Q: What does DFT (PBEsol) give for a (110) film of ScHfZn2 (about 9 Å thick)?
A: The E_vac − EF is 4.07 eV.